DFT results

At the DFT (PBEsol) level, TiAg5 (space group Cmmm) shows a volume of 16.6 Å³ per atom.